We ran DFT-r2SCAN on a near-interface V_Ga for SiO2 on polar-face GaN (distance from interface 1 3.3 Å, within GaN, (0001) Ga-face in contact with SiO2) (remark: one site in one model; the same calculation in HSE06 missed its lab check) and found that its transition level above valence band of GaN (0/-1) is 0.60 eV, its transition level above valence band of GaN (-1/-2) is 1.16 eV and its transition level above valence band of GaN (-2/-3) is 1.68 eV.

When V_Ga close to the coherent Al0.5Ga0.5N/GaN(0001) heterointerface, Al0.5Ga0.5N strained to GaN (3.6 Å into the GaN from interface 1 (Ga-face (0001) GaN against Al0.5Ga0.5N), site bonded to 4 N) is calculated with HISS (remark: one site in one model; a metastable level in HSE06; a broken-symmetry spin state; the same calculation in HSE06 missed its lab check), the transition level above valence band of GaN (+1/0) is 1.26 eV.

We ran DFT-HSE06 on V_N near the Al2SiO5/GaN(0001) interface (depth 0.8 Å in GaN, interface 2 = N-polar (000-1) GaN meeting Al2SiO5, 3 Ga + 1 Si nearest neighbours) (remark: one site in one model; a metastable level; includes a wider rearrangement of the stack; this method missed its lab check) and found that its transition level above valence band of GaN (+3/+2) is 0.80 eV, its transition level below conduction band of GaN (+3/+2) is 2.41 eV, its transition level above valence band of amorphous Al2SiO5 (+3/+2) is 1.75 eV, its transition level below conduction band of amorphous Al2SiO5 (+3/+2) is 3.97 eV, its transition level above valence band of GaN (+2/+1) is 0.70 eV and its transition level below conduction band of GaN (+2/+1) is 2.51 eV.

We ran DFT-r2SCAN on a •N≡Si2Ga dangling bond with an added F, near the interface of Si3N4 on polar-face GaN (interface 1, GaN (0001) (Ga face)/amorphous Si3N4, d = 1.3 Å into the Si3N4) (remark: one site in one model; one charge is only metastable; the glass itself may hold the carrier; a lower structure may be missing; the passivant also bonds to other atoms; the passivant doesn't stay bonded at the defect; the defect moves or rebonds away from this site; the same calculation in HSE06 missed its lab check) and found that its transition level above valence band of GaN (0/-1) is -0.33 eV.

When Si-on-Ga substitution close to the Al2O3/GaN(0001) heterointerface (distance from interface 1 0.9 Å, within GaN, (0001) Ga-face in contact with Al2O3) is calculated with TASK (remark: one site in one model; one charge is only metastable; the same calculation in HSE06 missed its lab check), the transition level above valence band of GaN (+1/-1) is 3.83 eV.

When a V_N–H pair near the HfO2/GaN(0001) heterointerface (distance from interface 1 1.5 Å, within GaN, (0001) Ga-face in contact with HfO2) is calculated with HISS (remark: one site in one model; the passivant doesn't stay bonded at the defect; includes a wider rearrangement of the stack; its depth differs with its charge; the same calculation in HSE06 missed its lab check), the transition level above valence band of GaN (+4/+2) is 2.55 eV and the transition level above valence band of GaN (+2/0) is 3.42 eV.

We ran HISS on V_Ga close to the coherent Al0.25Ga0.75N/GaN(0001) heterointerface, Al0.25Ga0.75N strained to GaN (1.0 Å into the Al0.25Ga0.75N from interface 2, the N-face (000-1) of GaN against Al0.25Ga0.75N, site bonded to 4 N) (remark: one site in one model; the defect moves or rebonds away from this site; not converged with the cell's size; the same calculation in HSE06 missed its lab check) and found that its transition level above valence band of GaN (+4/+3) is 0.45 eV and its transition level above valence band of GaN (+3/0) is 1.01 eV.